Simulation summary

| Formula | Symmetry | System | Theory | E(ε) − E(0) [meV per atom] | Uniaxial stress σ (positive in tension) [GPa] |
|---|---|---|---|---|---|
| Cu2CdSnTe4 | I-42m | +0.75% uniaxial strain along [100] | DFT-LDA | 0.159 | 0.273 |